Computed values

ZnMgS2 in I-42d; Boltzmann equation in the hybrid HSE06; fractional contribution of the wave-like channel to κ_ph at T = 300 K (BTE, HSE06 force constants) 1.35 %; ratio of maximum to minimum directional lattice thermal conductivity at 300 K from the Boltzmann transport equation with HSE06 1.09; lowest directional lattice thermal conductivity at 300 K from the Boltzmann transport equation with HSE06 14.30 W m-1 K-1; avg. phonon linewidth/frequency (300 K, BTE, HSE06) 0.97 %; directionally averaged HSE06 κ_L at 300 K 14.7 W m-1 K-1
β-HfMo2O8 in C2/c; Boltzmann equation in the hybrid HSE06; fractional contribution of the wave-like channel to κ_ph at T = 300 K (BTE, HSE06 force constants) 16.39 %; ratio of maximum to minimum directional lattice thermal conductivity at 300 K from the Boltzmann transport equation with HSE06 1.56; smallest eigenvalue of the HSE06 κ_l tensor at 300 K 1.90 W m-1 K-1; avg. phonon linewidth/frequency (300 K, BTE, HSE06) 2.62 %; mean phonon thermal conductivity at 300 K from Boltzmann transport with the HSE06 hybrid functional 2.47 W m-1 K-1
CuTbS2 in P2_1/c; Boltzmann equation in the hybrid HSE06; fractional contribution of the wave-like channel to κ_ph at T = 300 K (BTE, HSE06 force constants) 13.00 %; ratio of maximum to minimum directional lattice thermal conductivity at 300 K from the Boltzmann transport equation with HSE06 1.26; lowest directional lattice thermal conductivity at 300 K from the Boltzmann transport equation with HSE06 1.70 W m-1 K-1; avg. phonon linewidth/frequency (300 K, BTE, HSE06) 4.50 %; directionally averaged HSE06 κ_L at 300 K 1.9 W m-1 K-1
ScSeS in P-1; Boltzmann equation in the hybrid HSE06; fractional contribution of the wave-like channel to κ_ph at T = 300 K (BTE, HSE06 force constants) 6.49 %; ratio of maximum to minimum directional lattice thermal conductivity at 300 K from the Boltzmann transport equation with HSE06 1.62; lowest directional lattice thermal conductivity at 300 K from the Boltzmann transport equation with HSE06 1.96 W m-1 K-1; avg. phonon linewidth/frequency (300 K, BTE, HSE06) 2.75 %; directionally averaged HSE06 κ_L at 300 K 2.7 W m-1 K-1
Nb3YO6 in P6_3/mcm; Boltzmann equation in the hybrid HSE06; fractional contribution of the wave-like channel to κ_ph at T = 300 K (BTE, HSE06 force constants) 1.03 %; ratio of maximum to minimum directional lattice thermal conductivity at 300 K from the Boltzmann transport equation with HSE06 3.11; lowest directional lattice thermal conductivity at 300 K from the Boltzmann transport equation with HSE06 12.09 W m-1 K-1; avg. phonon linewidth/frequency (300 K, BTE, HSE06) 0.41 %; directionally averaged HSE06 κ_L at 300 K 29.1 W m-1 K-1
LiGa2Al4SnAs7 in R3m; Boltzmann equation in the hybrid HSE06; fractional contribution of the wave-like channel to κ_ph at T = 300 K (BTE, HSE06 force constants) 0.71 %; κ_L,max/κ_L,min (HSE06, 300 K) 8.2; smallest eigenvalue of the HSE06 κ_l tensor at 300 K 2.77 W m-1 K-1; mean relative phonon linewidth at 300 K (HSE06) 0.7 %; mean phonon thermal conductivity at 300 K from Boltzmann transport with the HSE06 hybrid functional 16.07 W m-1 K-1
La6RhO12 in R-3; Boltzmann equation in the hybrid HSE06; fractional contribution of the wave-like channel to κ_ph at T = 300 K (BTE, HSE06 force constants) 20.85 %; avg. phonon linewidth/frequency (300 K, BTE, HSE06) 4.14 %
β-gallium oxide in C2/m; Boltzmann equation in the hybrid HSE06; fractional contribution of the wave-like channel to κ_ph at T = 300 K (BTE, HSE06 force constants) 2.00 %; ratio of maximum to minimum directional lattice thermal conductivity at 300 K from the Boltzmann transport equation with HSE06 1.65; smallest eigenvalue of the HSE06 κ_l tensor at 300 K 12.6 W m-1 K-1; avg. phonon linewidth/frequency (300 K, BTE, HSE06) 1.42 %; mean phonon thermal conductivity at 300 K from Boltzmann transport with the HSE06 hybrid functional 16.45 W m-1 K-1; vs experiment: thermal conductivity = 21 W/(m K) (β)
MgCu2SiSe2S2 in C2; Boltzmann equation in the hybrid HSE06; fractional contribution of the wave-like channel to κ_ph at T = 300 K (BTE, HSE06 force constants) 2.67 %; ratio of maximum to minimum directional lattice thermal conductivity at 300 K from the Boltzmann transport equation with HSE06 1.15; lowest directional lattice thermal conductivity at 300 K from the Boltzmann transport equation with HSE06 3.92 W m-1 K-1; avg. phonon linewidth/frequency (300 K, BTE, HSE06) 2.99 %; directionally averaged HSE06 κ_L at 300 K 4.2 W m-1 K-1
α-tellurium dioxide in P4_12_12; Boltzmann equation in the hybrid HSE06; fractional contribution of the wave-like channel to κ_ph at T = 300 K (BTE, HSE06 force constants) 10.00 %; ratio of maximum to minimum directional lattice thermal conductivity at 300 K from the Boltzmann transport equation with HSE06 1.05; lowest directional lattice thermal conductivity at 300 K from the Boltzmann transport equation with HSE06 3.11 W m-1 K-1; avg. phonon linewidth/frequency (300 K, BTE, HSE06) 3.20 %; directionally averaged HSE06 κ_L at 300 K 3.2 W m-1 K-1; vs experiment: thermal conductivity = 3 W/(m K) (paratellurite, single crystal)
MgSiF6 in R-3; Boltzmann equation in the hybrid HSE06; fractional contribution of the wave-like channel to κ_ph at T = 300 K (BTE, HSE06 force constants) 5.35 %; ratio of maximum to minimum directional lattice thermal conductivity at 300 K from the Boltzmann transport equation with HSE06 1.16; lowest directional lattice thermal conductivity at 300 K from the Boltzmann transport equation with HSE06 4.53 W m-1 K-1; avg. phonon linewidth/frequency (300 K, BTE, HSE06) 1.80 %; directionally averaged HSE06 κ_L at 300 K 4.77 W m-1 K-1
CdAg2O4 in I4_1/amd; Boltzmann equation in the hybrid HSE06; fractional contribution of the wave-like channel to κ_ph at T = 300 K (BTE, HSE06 force constants) 3.78 %; ratio of maximum to minimum directional lattice thermal conductivity at 300 K from the Boltzmann transport equation with HSE06 8.97; lowest directional lattice thermal conductivity at 300 K from the Boltzmann transport equation with HSE06 2.52 W m-1 K-1; avg. phonon linewidth/frequency (300 K, BTE, HSE06) 1.65 %; directionally averaged HSE06 κ_L at 300 K 15.93 W m-1 K-1
BeMg3S4 in Pmn2_1; Boltzmann equation in the hybrid HSE06; fractional contribution of the wave-like channel to κ_ph at T = 300 K (BTE, HSE06 force constants) 1.17 %; ratio of maximum to minimum directional lattice thermal conductivity at 300 K from the Boltzmann transport equation with HSE06 1.14; smallest eigenvalue of the HSE06 κ_l tensor at 300 K 17.4 W m-1 K-1; avg. phonon linewidth/frequency (300 K, BTE, HSE06) 0.66 %; mean phonon thermal conductivity at 300 K from Boltzmann transport with the HSE06 hybrid functional 18.53 W m-1 K-1
AlScTeO6 in P-31c; Boltzmann equation in the hybrid HSE06; fractional contribution of the wave-like channel to κ_ph at T = 300 K (BTE, HSE06 force constants) 2.38 %; ratio of maximum to minimum directional lattice thermal conductivity at 300 K from the Boltzmann transport equation with HSE06 1.38; lowest directional lattice thermal conductivity at 300 K from the Boltzmann transport equation with HSE06 10.26 W m-1 K-1; avg. phonon linewidth/frequency (300 K, BTE, HSE06) 0.86 %; directionally averaged HSE06 κ_L at 300 K 12.9 W m-1 K-1
Al3Ga3O8 in P-1; Boltzmann equation in the hybrid HSE06; fractional contribution of the wave-like channel to κ_ph at T = 300 K (BTE, HSE06 force constants) 3.10 %; ratio of maximum to minimum directional lattice thermal conductivity at 300 K from the Boltzmann transport equation with HSE06 2.49; lowest directional lattice thermal conductivity at 300 K from the Boltzmann transport equation with HSE06 8.69 W m-1 K-1; mean relative phonon linewidth at 300 K (HSE06) 1.1 %; directionally averaged HSE06 κ_L at 300 K 15.72 W m-1 K-1
BaCo2(AsO4)2 in R-3; Boltzmann equation in the hybrid HSE06; fractional contribution of the wave-like channel to κ_ph at T = 300 K (BTE, HSE06 force constants) 18.00 %; avg. phonon linewidth/frequency (300 K, BTE, HSE06) 3.70 %